Relaxed structures from a DFT study of Cr on Si's site at the C core of the basal 30° Shockley partial in SiC (P63mc)

They can include metastable forms and reference structures, such as a clean host or a free molecule. Learned potentials proposed many of the starting structures, and made any amorphous part.

The defect in the dipole's cell (C448CrSi447, charge +2), relaxed in r2SCAN:
896
Lattice="19.1785 -20.1684 -0.681 18.2296 20.1684 0.7312 0 0 12.3107" pbc="T T T"
C 20.709 -0.311 0.017
Cr 11.862 0.293 0.048
Si 17.153 0.312 0.033
Si 20.818 -2.201 0.138
C 15.399 -0.332 0.088
C 17.269 -17.957 0.187
Si 20.833 -17.331 0.192
C 20.887 -15.442 0.246
C 20.897 -5.353 0.244
Si 19.106 -4.731 0.232
C 19.053 -2.834 0.162
C 24.435 -2.798 0.19
Si 15.496 -2.226 0.197
Si 26.213 -2.15 0.208
C 15.552 -15.434 0.282
Si 19.113 -14.808 0.257
C 19.141 -12.913 0.289
C 24.5 -12.925 0.312
Si 15.586 -12.288 0.324
Si 20.925 -12.289 0.29
C 15.592 -10.404 0.325
C 20.932 -10.398 0.302
Si 17.37 -9.773 0.302
Si 22.713 -9.762 0.323
C 17.363 -7.88 0.286
C 22.706 -7.86 0.317
Si 15.584 -7.266 0.301
Si 20.918 -7.245 0.285
C 15.564 -5.379 0.275
Si 13.786 -4.769 0.317
Si 24.473 -4.699 0.28
C 13.745 -2.873 0.283
C 13.805 -12.904 0.364
C 10.256 -10.391 0.428
C 26.287 -10.402 0.383
Si 12.037 -9.777 0.377
Si 28.07 -9.768 0.448
C 12.033 -7.894 0.359
Si 10.253 -7.292 0.42
Si 26.284 -7.215 0.391
C 10.25 -5.416 0.426
C 26.28 -5.3 0.358
Si 10.261 -2.348 0.355
C 28.066 -7.855 0.474
Si 8.48 -4.789 0.498
Si 29.895 -4.703 0.538
C 8.493 -2.896 0.539
C 31.672 -5.349 0.592
C 29.937 -2.8 0.595
Si 8.637 0.268 0.618
C 3.221 -2.843 0.664
Si 4.997 -2.221 0.651
Si 31.754 -2.194 0.682
C 5.078 -0.326 0.748
C 31.875 -0.297 0.827
Si 3.324 0.314 0.775
Si 35.421 0.322 0.831
Si 30.148 0.352 0.896
C 3.425 2.203 0.871
Si 7.037 2.795 0.934
C 8.849 2.119 0.983
C 30.204 2.244 1.02
Si 33.742 2.847 0.956
C 7.088 4.687 0.993
Si 5.298 5.341 0.962
Si 7.109 7.864 1.039
Si 28.487 2.974 1.143
Si 10.693 5.3 1.118
Si 32.02 5.377 1.067
C 10.689 7.212 1.12
C 12.492 4.676 1.249
C 28.488 4.824 1.164
Si 26.708 5.424 1.244
C 26.708 7.298 1.234
Si 12.471 7.854 1.202
Si 28.487 7.906 1.173
C 12.464 9.753 1.213
Si 24.925 10.4 1.229
C 24.929 12.282 1.224
Si 12.472 12.922 1.244
C 24.996 2.255 1.323
C 23.181 4.754 1.325
Si 16.078 5.352 1.326
Si 21.402 5.376 1.344
C 16.052 7.246 1.281
C 21.383 7.266 1.31
Si 17.828 7.878 1.303
Si 23.152 7.899 1.286
C 17.817 9.766 1.291
C 23.149 9.778 1.267
Si 14.248 10.39 1.259
Si 19.596 10.4 1.292
C 14.252 12.291 1.279
C 19.603 12.293 1.299
Si 17.827 12.915 1.306
Si 23.157 12.909 1.27
C 17.852 14.805 1.337
C 23.174 14.793 1.301
Si 16.081 15.438 1.335
Si 21.409 15.431 1.336
C 14.337 2.186 1.42
C 19.706 2.216 1.431
Si 12.524 2.778 1.362
Si 17.917 2.839 1.429
Si 23.218 2.87 1.377
C 17.865 4.726 1.358
C 16.131 17.334 1.394
Si 17.922 17.964 1.413
C 23.347 -0.297 1.537
Si 19.809 0.321 1.54
Si 25.068 0.362 1.454
C 18.001 19.859 1.491
C 18.061 -0.323 1.578
Si 14.463 0.298 1.597
C 19.931 -17.959 1.717
Si 18.167 -17.328 1.735
C 16.395 -2.848 1.735
C 21.731 -2.822 1.699
Si 18.153 -2.212 1.689
Si 23.501 -2.184 1.695
C 12.677 -0.389 1.716
C 18.215 -15.439 1.79
Si 16.448 -14.804 1.821
Si 21.79 -14.813 1.795
C 21.818 -12.915 1.827
Si 18.252 -12.29 1.833
Si 23.604 -12.292 1.849
C 18.26 -10.402 1.84
Si 20.039 -9.768 1.838
C 14.695 -7.883 1.849
C 20.031 -7.872 1.825
Si 18.249 -7.255 1.818
C 18.227 -5.365 1.783
C 23.582 -5.334 1.821
Si 16.444 -4.744 1.796
Si 21.782 -4.719 1.777
C 27.203 -2.725 1.821
Si 12.837 -2.266 1.822
C 16.471 -12.913 1.853
Si 12.925 -12.275 1.914
C 12.927 -10.399 1.907
C 23.609 -10.395 1.868
Si 14.703 -9.774 1.868
Si 25.392 -9.76 1.912
C 25.387 -7.847 1.919
Si 12.914 -7.273 1.887
Si 23.597 -7.232 1.861
C 12.896 -5.384 1.873
Si 27.19 -4.663 1.904
Si 9.363 -9.776 1.977
C 9.362 -7.899 1.964
Si 7.589 -7.277 2.023
Si 28.966 -7.227 2.03
C 7.599 -5.397 2.046
C 28.975 -5.318 2.046
Si 11.115 -4.773 1.951
C 11.07 -2.84 1.961
Si 5.836 -4.75 2.106
Si 7.662 -2.26 2.124
Si 29.044 -2.171 2.132
Si 32.582 -4.724 2.154
C 5.877 -2.854 2.164
C 32.631 -2.824 2.22
Si 2.347 -2.208 2.214
C 7.828 -0.366 2.203
Si 34.432 -2.202 2.26
C 2.42 -0.313 2.291
Si 0.666 0.319 2.312
Si 6.016 0.291 2.28
C 29.252 -0.291 2.428
C 34.519 -0.306 2.359
Si 32.765 0.331 2.392
Si 27.622 0.551 2.408
C 6.125 2.176 2.443
Si 4.339 2.823 2.428
C 32.846 2.22 2.49
C 4.393 4.714 2.485
Si 9.779 2.734 2.622
Si 31.099 2.867 2.56
C 9.79 4.646 2.622
C 31.125 4.751 2.612
Si 7.997 5.313 2.557
C 8.007 7.223 2.582
Si 9.791 7.851 2.65
C 27.613 2.364 2.704
Si 29.372 5.42 2.694
C 29.375 7.295 2.704
C 9.786 9.756 2.676
Si 11.569 10.392 2.742
Si 25.843 2.926 2.831
C 25.826 4.793 2.802
Si 13.395 5.328 2.796
Si 24.051 5.401 2.848
C 13.373 7.228 2.755
C 18.72 7.256 2.849
C 24.042 7.283 2.823
Si 15.154 7.866 2.808
Si 20.493 7.887 2.846
Si 25.816 7.905 2.779
C 15.143 9.759 2.804
C 20.485 9.771 2.83
C 25.815 9.778 2.76
Si 16.925 10.395 2.827
Si 22.261 10.404 2.81
C 11.569 12.3 2.768
C 16.931 12.292 2.84
C 22.267 12.292 2.811
Si 15.152 12.915 2.828
Si 20.494 12.915 2.839
C 11.605 2.129 2.895
C 22.356 2.231 2.936
C 15.19 4.712 2.864
C 20.527 4.737 2.895
Si 18.745 5.363 2.89
C 15.177 14.808 2.858
C 20.517 14.803 2.869
Si 18.748 15.436 2.885
C 18.795 17.33 2.942
C 26.054 -0.25 3.011
C 17.036 2.205 2.976
Si 15.241 2.825 2.951
Si 20.574 2.85 2.956
C 15.404 -0.339 3.133
C 20.703 -0.312 3.1
Si 17.153 0.31 3.091
Si 22.447 0.338 3.056
C 19.051 -2.834 3.243
Si 20.816 -2.2 3.218
C 17.27 -17.957 3.264
Si 20.834 -17.332 3.268
C 20.887 -15.442 3.324
Si 19.113 -14.808 3.334
C 15.566 -5.38 3.349
C 20.897 -5.353 3.323
Si 19.105 -4.731 3.311
C 13.749 -2.88 3.345
C 24.448 -2.788 3.267
Si 15.496 -2.229 3.263
Si 26.234 -2.13 3.289
Si 11.785 0.252 3.308
C 15.553 -15.434 3.359
C 13.806 -12.904 3.441
C 19.14 -12.913 3.367
C 24.499 -12.922 3.389
Si 15.586 -12.288 3.4
Si 20.925 -12.289 3.367
C 15.593 -10.404 3.4
C 20.932 -10.398 3.379
Si 17.37 -9.774 3.379
Si 22.713 -9.763 3.4
C 12.033 -7.895 3.436
C 17.363 -7.881 3.362
C 22.705 -7.862 3.395
Si 15.585 -7.266 3.378
Si 20.918 -7.245 3.363
C 26.282 -5.3 3.435
Si 13.787 -4.77 3.392
Si 24.478 -4.693 3.357
C 10.256 -10.39 3.507
C 26.287 -10.402 3.46
Si 12.037 -9.777 3.453
Si 28.07 -9.768 3.525
Si 10.252 -7.291 3.489
Si 26.284 -7.215 3.468
C 10.247 -5.418 3.497
C 28.067 -7.855 3.551
Si 8.475 -4.793 3.588
Si 29.894 -4.703 3.619
C 8.474 -2.917 3.649
Si 10.227 -2.32 3.607
C 31.671 -5.349 3.67
C 3.22 -2.843 3.736
C 29.933 -2.8 3.682
Si 4.998 -2.222 3.721
Si 31.749 -2.19 3.765
C 5.082 -0.326 3.793
Si 3.326 0.313 3.833
Si 8.593 0.267 3.85
C 31.854 -0.293 3.919
Si 35.423 0.322 3.91
C 3.427 2.202 3.946
Si 30.108 0.362 3.99
Si 7.033 2.807 4.022
Si 33.743 2.848 4.033
Si 5.297 5.346 4.04
C 8.811 2.14 4.084
C 30.205 2.243 4.103
C 7.081 4.697 4.072
Si 32.021 5.377 4.144
Si 7.109 7.862 4.116
C 10.217 -0.508 4.165
Si 28.482 2.935 4.228
C 28.485 4.802 4.245
Si 10.698 5.3 4.194
C 10.689 7.212 4.197
C 12.502 4.686 4.325
Si 26.71 5.419 4.322
C 26.709 7.295 4.311
Si 12.472 7.853 4.279
Si 28.486 7.907 4.252
C 12.464 9.753 4.29
C 23.149 9.778 4.344
Si 14.248 10.39 4.337
Si 24.925 10.401 4.306
C 24.929 12.283 4.301
Si 12.472 12.922 4.322
Si 23.157 12.91 4.346
C 24.998 2.264 4.397
Si 12.54 2.798 4.426
C 17.863 4.725 4.436
C 23.181 4.755 4.403
Si 16.076 5.35 4.404
Si 21.402 5.376 4.422
C 16.051 7.245 4.359
C 21.383 7.266 4.388
Si 17.827 7.877 4.381
Si 23.152 7.899 4.363
C 17.817 9.766 4.369
Si 19.596 10.4 4.37
C 14.252 12.291 4.357
C 19.603 12.293 4.377
Si 17.827 12.915 4.384
C 17.852 14.805 4.415
C 23.174 14.794 4.374
Si 16.081 15.438 4.412
Si 21.409 15.432 4.411
Si 25.109 0.378 4.514
C 14.357 2.19 4.494
C 19.703 2.215 4.51
Si 17.915 2.837 4.507
Si 23.219 2.87 4.453
C 16.132 17.334 4.472
Si 17.923 17.964 4.491
C 23.369 -0.289 4.602
Si 19.798 0.321 4.62
C 18.002 19.859 4.57
C 18.042 -0.321 4.659
Si 14.54 0.297 4.664
C 19.933 -17.96 4.794
Si 18.168 -17.329 4.812
C 16.385 -2.844 4.815
C 21.735 -2.819 4.774
Si 18.145 -2.21 4.768
Si 23.506 -2.178 4.768
C 12.851 -0.371 4.755
C 18.215 -15.44 4.868
Si 16.448 -14.804 4.899
Si 21.788 -14.81 4.873
C 16.47 -12.912 4.931
C 21.816 -12.913 4.905
Si 18.252 -12.29 4.911
Si 23.604 -12.292 4.927
C 18.259 -10.402 4.917
C 23.609 -10.395 4.946
Si 14.708 -9.779 4.945
Si 20.038 -9.768 4.916
C 14.706 -7.895 4.926
C 20.03 -7.871 4.903
Si 18.247 -7.254 4.896
Si 23.597 -7.232 4.937
C 12.928 -5.422 4.95
C 18.223 -5.364 4.861
C 23.583 -5.334 4.895
Si 16.439 -4.741 4.874
Si 21.784 -4.718 4.854
C 27.197 -2.732 4.901
Si 12.876 -2.268 4.888
Si 12.925 -12.274 4.991
C 12.928 -10.397 4.985
Si 25.392 -9.76 4.99
C 9.364 -7.892 5.043
C 25.388 -7.847 4.996
Si 12.931 -7.291 4.964
Si 11.155 -4.842 5.022
Si 27.188 -4.664 4.982
C 11.169 -3.011 5.025
Si 9.365 -9.772 5.055
Si 7.587 -7.279 5.103
Si 28.965 -7.228 5.108
C 7.59 -5.405 5.127
C 28.973 -5.321 5.125
Si 5.827 -4.756 5.184
Si 32.583 -4.725 5.231
C 5.844 -2.869 5.244
Si 7.6 -2.251 5.202
Si 29.022 -2.158 5.213
C 32.634 -2.827 5.295
Si 2.354 -2.208 5.292
Si 34.434 -2.202 5.337
C 7.614 -0.357 5.298
C 2.438 -0.313 5.368
C 34.524 -0.306 5.433
Si 0.674 0.318 5.39
Si 5.927 0.305 5.369
C 29.161 -0.263 5.495
Si 32.774 0.333 5.462
C 6.1 2.19 5.522
Si 4.33 2.834 5.507
C 32.848 2.221 5.567
Si 31.102 2.869 5.635
C 4.387 4.722 5.563
Si 8 5.314 5.633
Si 9.797 2.746 5.684
C 9.796 4.655 5.699
C 31.126 4.752 5.689
C 8.007 7.223 5.66
Si 9.791 7.851 5.727
C 27.591 2.366 5.781
Si 29.373 5.423 5.764
C 13.373 7.229 5.835
C 29.376 7.296 5.779
C 9.787 9.756 5.754
C 25.815 9.78 5.837
Si 11.569 10.393 5.819
C 11.569 12.301 5.846
C 10.245 -0.516 5.905
Si 25.831 2.933 5.908
C 15.189 4.713 5.946
C 25.822 4.797 5.881
Si 13.394 5.329 5.876
Si 24.049 5.404 5.926
C 18.721 7.256 5.927
C 24.042 7.285 5.9
Si 15.153 7.867 5.886
Si 20.493 7.887 5.924
Si 25.816 7.907 5.856
C 15.143 9.759 5.882
C 20.486 9.772 5.907
Si 16.925 10.395 5.905
Si 22.261 10.404 5.888
C 16.931 12.291 5.918
C 22.268 12.293 5.889
Si 15.153 12.915 5.905
Si 20.495 12.916 5.916
C 15.178 14.808 5.936
C 20.518 14.803 5.947
C 11.637 2.154 5.952
C 22.359 2.231 6.013
Si 15.238 2.826 6.029
Si 20.576 2.85 6.033
C 20.528 4.736 5.972
Si 18.745 5.363 5.967
Si 18.75 15.437 5.963
C 18.798 17.332 6.02
C 25.967 -0.282 6.078
Si 22.455 0.338 6.124
Si 27.604 0.553 6.082
C 17.035 2.206 6.059
C 15.396 -0.331 6.245
C 20.708 -0.311 6.172
Si 11.867 0.269 6.202
Si 17.148 0.312 6.189
C 17.269 -17.957 6.342
Si 20.833 -17.331 6.347
C 19.052 -2.833 6.318
C 24.435 -2.798 6.345
Si 20.818 -2.2 6.293
C 15.552 -15.434 6.438
C 20.886 -15.442 6.401
Si 19.113 -14.808 6.412
C 19.14 -12.913 6.445
Si 20.925 -12.289 6.445
C 17.362 -7.879 6.441
Si 20.918 -7.245 6.44
C 15.563 -5.376 6.43
C 20.897 -5.353 6.4
Si 19.106 -4.73 6.387
Si 24.473 -4.699 6.435
C 13.743 -2.864 6.438
Si 15.494 -2.221 6.352
Si 26.213 -2.15 6.364
C 13.805 -12.904 6.519
C 24.5 -12.925 6.467
Si 15.586 -12.288 6.479
C 15.592 -10.404 6.481
C 20.932 -10.397 6.457
C 26.287 -10.402 6.537
Si 12.037 -9.776 6.532
Si 17.37 -9.773 6.458
Si 22.713 -9.762 6.478
C 12.033 -7.894 6.514
C 22.706 -7.86 6.473
Si 15.584 -7.263 6.456
Si 26.284 -7.215 6.546
C 26.28 -5.3 6.514
Si 13.784 -4.76 6.471
Si 10.249 -2.321 6.495
C 10.257 -10.391 6.584
Si 28.07 -9.768 6.603
C 28.066 -7.855 6.629
Si 10.253 -7.288 6.575
C 10.249 -5.414 6.58
C 31.672 -5.349 6.747
Si 8.478 -4.786 6.653
Si 29.895 -4.703 6.693
C 8.487 -2.906 6.693
C 29.937 -2.8 6.75
Si 8.666 0.251 6.747
C 3.22 -2.844 6.82
Si 4.996 -2.221 6.806
Si 31.754 -2.194 6.837
C 5.074 -0.326 6.904
Si 3.324 0.314 6.931
C 31.875 -0.297 6.983
Si 35.421 0.322 6.987
C 3.424 2.203 7.026
Si 30.148 0.352 7.051
C 8.846 2.117 7.141
Si 7.046 2.792 7.089
Si 33.742 2.847 7.111
C 7.088 4.687 7.148
Si 5.3 5.341 7.116
C 30.204 2.244 7.175
Si 32.02 5.377 7.222
Si 7.109 7.863 7.193
Si 28.487 2.974 7.298
C 28.488 4.824 7.319
Si 10.697 5.302 7.272
C 10.689 7.214 7.276
Si 28.487 7.906 7.329
C 12.496 4.686 7.409
Si 26.708 5.424 7.399
C 16.052 7.247 7.436
C 26.708 7.298 7.389
Si 12.472 7.856 7.357
Si 23.152 7.899 7.441
C 12.464 9.755 7.368
C 17.818 9.766 7.446
C 23.149 9.777 7.422
Si 14.249 10.391 7.414
Si 19.596 10.4 7.447
Si 24.925 10.4 7.384
C 14.253 12.292 7.434
C 24.928 12.282 7.38
Si 12.473 12.922 7.4
Si 23.157 12.909 7.426
C 24.995 2.255 7.478
Si 12.527 2.792 7.499
Si 23.217 2.87 7.533
C 17.865 4.727 7.514
C 23.181 4.754 7.481
Si 16.078 5.353 7.48
Si 21.402 5.376 7.5
C 21.383 7.266 7.465
Si 17.828 7.878 7.458
C 19.603 12.294 7.454
Si 17.827 12.916 7.462
C 17.852 14.806 7.492
C 23.174 14.793 7.457
Si 16.081 15.438 7.49
Si 21.409 15.431 7.491
Si 25.068 0.362 7.609
C 14.341 2.191 7.576
C 19.706 2.216 7.587
Si 17.918 2.839 7.583
C 16.131 17.334 7.55
Si 17.923 17.964 7.569
C 18.002 19.859 7.647
C 18.059 -0.322 7.735
C 23.346 -0.297 7.692
Si 19.808 0.322 7.696
Si 18.152 -2.211 7.845
Si 14.457 0.303 7.755
C 19.931 -17.959 7.872
Si 18.167 -17.328 7.89
C 18.215 -15.439 7.946
Si 21.79 -14.813 7.95
C 18.226 -5.364 7.938
Si 21.782 -4.719 7.933
C 16.393 -2.846 7.893
C 21.731 -2.822 7.854
Si 23.501 -2.184 7.85
C 12.668 -0.351 7.854
Si 16.448 -14.804 7.976
C 16.471 -12.913 8.009
C 21.818 -12.915 7.982
Si 18.252 -12.29 7.989
Si 23.604 -12.292 8.003
C 18.26 -10.401 7.995
C 23.609 -10.395 8.023
Si 14.703 -9.773 8.023
Si 20.039 -9.768 7.993
C 14.695 -7.882 8.004
C 20.031 -7.871 7.981
Si 12.914 -7.27 8.041
Si 18.248 -7.254 7.973
Si 23.597 -7.232 8.016
C 12.895 -5.38 8.026
C 23.582 -5.334 7.976
Si 16.443 -4.741 7.951
C 27.203 -2.725 7.976
Si 12.831 -2.237 7.967
Si 12.925 -12.275 8.069
C 12.927 -10.398 8.063
Si 9.363 -9.775 8.131
Si 25.392 -9.76 8.067
C 9.362 -7.899 8.119
C 25.387 -7.847 8.074
Si 11.115 -4.764 8.1
Si 27.19 -4.663 8.059
C 11.07 -2.833 8.108
Si 7.588 -7.277 8.179
Si 28.966 -7.226 8.186
C 7.598 -5.399 8.202
C 28.975 -5.318 8.202
Si 5.837 -4.75 8.261
Si 32.582 -4.724 8.31
C 5.877 -2.855 8.319
Si 7.663 -2.259 8.271
Si 29.044 -2.171 8.287
C 32.631 -2.824 8.375
Si 2.348 -2.208 8.37
Si 34.433 -2.202 8.416
C 7.829 -0.366 8.351
C 2.422 -0.313 8.448
Si 6.023 0.29 8.431
C 34.519 -0.306 8.514
Si 0.667 0.319 8.469
Si 32.765 0.331 8.547
C 29.252 -0.291 8.583
Si 27.621 0.551 8.564
C 6.124 2.177 8.596
C 32.846 2.22 8.645
Si 4.34 2.823 8.581
C 4.393 4.714 8.639
Si 31.099 2.867 8.716
Si 7.996 5.315 8.71
C 8.006 7.224 8.737
Si 9.774 2.738 8.763
C 9.789 4.65 8.775
C 31.125 4.751 8.767
Si 29.372 5.42 8.849
Si 9.79 7.853 8.804
C 9.786 9.757 8.832
C 27.613 2.364 8.859
Si 13.397 5.337 8.947
C 13.375 7.234 8.911
C 29.376 7.295 8.859
Si 25.816 7.906 8.934
C 25.815 9.778 8.915
Si 11.569 10.393 8.897
C 11.569 12.301 8.924
C 11.603 2.139 9.04
Si 25.843 2.926 8.986
C 15.19 4.716 9.02
C 25.826 4.793 8.957
Si 18.745 5.363 9.045
Si 24.051 5.401 9.003
C 18.72 7.256 9.005
C 24.042 7.283 8.978
Si 15.155 7.869 8.963
Si 20.493 7.887 9.002
C 15.144 9.76 8.96
C 20.485 9.772 8.985
Si 16.925 10.396 8.983
Si 22.261 10.404 8.966
C 16.931 12.292 8.996
C 22.267 12.292 8.967
Si 15.153 12.915 8.983
Si 20.494 12.916 8.994
C 15.178 14.808 9.014
C 20.517 14.803 9.025
Si 18.749 15.436 9.041
C 17.037 2.206 9.132
C 22.357 2.231 9.092
Si 15.241 2.83 9.101
Si 20.575 2.85 9.112
C 20.527 4.737 9.051
C 18.795 17.331 9.098
C 26.054 -0.25 9.167
Si 17.154 0.313 9.248
Si 22.448 0.338 9.211
C 15.402 -0.334 9.291
C 20.704 -0.311 9.255
C 17.27 -17.957 9.42
Si 20.835 -17.332 9.423
C 19.051 -2.834 9.398
C 24.448 -2.788 9.422
Si 15.495 -2.225 9.42
Si 20.816 -2.2 9.373
Si 26.234 -2.13 9.445
Si 11.786 0.271 9.431
C 15.553 -15.434 9.515
C 20.887 -15.442 9.479
Si 19.113 -14.808 9.49
C 19.141 -12.913 9.522
C 24.498 -12.922 9.544
Si 20.925 -12.289 9.522
C 20.932 -10.398 9.535
Si 17.37 -9.773 9.534
C 17.362 -7.879 9.517
Si 15.584 -7.264 9.533
Si 20.918 -7.245 9.518
C 15.564 -5.377 9.505
C 20.896 -5.353 9.479
Si 13.785 -4.765 9.543
Si 19.105 -4.73 9.466
Si 24.478 -4.693 9.512
C 13.742 -2.867 9.496
C 13.806 -12.904 9.596
Si 15.586 -12.288 9.555
C 15.592 -10.404 9.555
C 26.287 -10.401 9.615
Si 12.037 -9.776 9.608
Si 22.713 -9.763 9.556
C 12.033 -7.893 9.591
C 22.705 -7.861 9.551
Si 10.253 -7.29 9.642
Si 26.284 -7.215 9.623
C 10.248 -5.416 9.649
C 26.282 -5.3 9.59
C 10.256 -10.39 9.662
Si 28.07 -9.768 9.681
C 28.067 -7.855 9.706
Si 8.476 -4.792 9.74
Si 10.232 -2.326 9.745
C 31.671 -5.349 9.825
Si 29.894 -4.703 9.774
C 8.478 -2.913 9.802
C 29.933 -2.8 9.837
C 3.222 -2.843 9.892
Si 5 -2.222 9.875
Si 31.748 -2.19 9.92
C 5.092 -0.326 9.951
Si 3.33 0.313 9.99
Si 8.595 0.272 9.985
C 31.854 -0.293 10.074
Si 35.423 0.322 10.065
Si 30.108 0.362 10.146
C 3.428 2.202 10.1
C 8.809 2.145 10.231
Si 7.028 2.811 10.171
Si 33.743 2.848 10.189
C 7.079 4.699 10.226
Si 5.295 5.347 10.194
C 10.234 -0.499 10.296
C 30.205 2.243 10.258
Si 10.695 5.306 10.345
Si 32.021 5.377 10.3
Si 7.108 7.864 10.27
Si 28.482 2.935 10.383
C 28.485 4.802 10.4
C 10.689 7.215 10.351
Si 12.472 7.855 10.435
Si 28.486 7.907 10.407
C 12.464 9.754 10.446
C 12.5 4.696 10.477
Si 26.71 5.419 10.477
C 16.051 7.246 10.515
C 21.383 7.266 10.543
C 26.709 7.295 10.467
Si 17.827 7.878 10.537
Si 23.152 7.899 10.518
C 17.817 9.766 10.524
C 23.149 9.778 10.499
Si 14.248 10.391 10.492
Si 19.596 10.4 10.525
Si 24.925 10.401 10.461
C 14.252 12.292 10.512
C 19.603 12.293 10.532
C 24.929 12.284 10.457
Si 12.472 12.922 10.477
Si 17.827 12.915 10.54
Si 23.158 12.91 10.501
C 23.175 14.794 10.53
C 14.351 2.196 10.647
C 24.998 2.264 10.553
Si 12.535 2.813 10.554
Si 23.219 2.871 10.608
C 17.863 4.726 10.592
C 23.181 4.755 10.558
Si 16.076 5.352 10.559
Si 21.402 5.376 10.577
C 17.852 14.805 10.57
Si 16.081 15.438 10.568
Si 21.409 15.432 10.567
C 16.132 17.334 10.628
Si 17.923 17.964 10.647
Si 25.108 0.378 10.669
C 19.703 2.215 10.666
Si 17.915 2.838 10.662
C 18.002 19.859 10.726
C 18.044 -0.32 10.814
C 23.369 -0.289 10.757
Si 14.555 0.312 10.824
Si 19.8 0.321 10.775
C 19.934 -17.96 10.949
C 21.736 -2.819 10.93
Si 18.146 -2.211 10.923
Si 23.506 -2.178 10.923
C 12.856 -0.386 10.903
Si 18.168 -17.329 10.968
C 18.216 -15.44 11.023
Si 21.787 -14.81 11.028
C 18.223 -5.364 11.016
Si 16.439 -4.741 11.029
Si 21.784 -4.718 11.009
C 16.384 -2.844 10.97
Si 16.448 -14.804 11.054
C 16.47 -12.912 11.087
C 21.816 -12.913 11.06
Si 12.925 -12.274 11.146
Si 18.252 -12.29 11.066
Si 23.604 -12.292 11.082
C 12.928 -10.397 11.14
C 18.259 -10.402 11.072
C 23.609 -10.395 11.101
Si 14.708 -9.779 11.1
Si 20.038 -9.768 11.071
Si 25.392 -9.76 11.145
C 14.705 -7.894 11.081
C 20.03 -7.871 11.058
Si 12.93 -7.291 11.118
Si 18.247 -7.254 11.051
Si 23.597 -7.232 11.093
C 12.927 -5.42 11.104
C 23.583 -5.334 11.051
Si 27.188 -4.664 11.137
C 27.196 -2.732 11.056
Si 12.869 -2.293 11.05
Si 9.365 -9.771 11.209
C 9.365 -7.891 11.197
C 25.388 -7.847 11.152
Si 11.151 -4.849 11.177
C 11.16 -3.012 11.18
Si 7.588 -7.278 11.258
Si 28.965 -7.228 11.263
C 7.592 -5.401 11.283
C 28.973 -5.321 11.28
Si 5.828 -4.756 11.34
Si 32.583 -4.725 11.386
C 5.848 -2.867 11.4
Si 7.604 -2.254 11.353
Si 2.354 -2.208 11.447
Si 29.022 -2.158 11.368
C 32.634 -2.827 11.451
Si 34.434 -2.202 11.492
C 7.638 -0.356 11.454
C 2.439 -0.313 11.523
Si 0.675 0.318 11.545
Si 5.934 0.306 11.526
C 34.523 -0.306 11.588
Si 32.773 0.333 11.617
C 29.161 -0.263 11.651
C 6.102 2.189 11.676
C 32.848 2.221 11.722
Si 4.329 2.834 11.662
C 4.387 4.721 11.718
Si 9.768 2.768 11.824
Si 31.102 2.869 11.791
C 31.126 4.752 11.844
Si 7.992 5.321 11.787
C 8.005 7.228 11.815
C 27.591 2.366 11.936
C 9.786 4.666 11.851
Si 29.373 5.423 11.919
C 29.376 7.296 11.934
Si 9.79 7.852 11.883
C 9.786 9.756 11.91
C 10.269 -0.516 11.975
C 25.822 4.797 12.036
Si 13.393 5.328 12.03
C 13.372 7.228 11.991
Si 15.153 7.867 12.042
Si 25.816 7.907 12.011
C 15.143 9.759 12.037
C 25.816 9.78 11.992
Si 11.569 10.393 11.975
Si 22.261 10.404 12.043
C 11.569 12.301 12.002
C 22.268 12.293 12.045
C 11.602 2.199 12.086
Si 25.832 2.933 12.064
C 15.188 4.713 12.101
C 20.528 4.737 12.128
Si 18.745 5.363 12.123
Si 24.049 5.404 12.081
C 18.721 7.256 12.082
C 24.042 7.285 12.056
Si 20.493 7.887 12.079
C 20.486 9.772 12.063
Si 16.925 10.395 12.06
C 16.931 12.291 12.073
Si 15.153 12.915 12.061
Si 20.495 12.916 12.072
C 15.178 14.808 12.091
C 20.518 14.804 12.102
Si 18.75 15.437 12.119
C 25.967 -0.282 12.233
Si 27.603 0.553 12.238
C 17.033 2.206 12.214
C 22.359 2.231 12.168
Si 15.236 2.829 12.185
Si 20.576 2.85 12.189
C 18.799 17.332 12.175
Si 22.456 0.338 12.28
